Computed values

Q: What does r²SCAN give for D019 Ti3Al (-1.5% biaxial strain in the (0001) plane)?
A: The lowest optical phonon at the zone centre (negative if imaginary) is 157.3 cm⁻¹.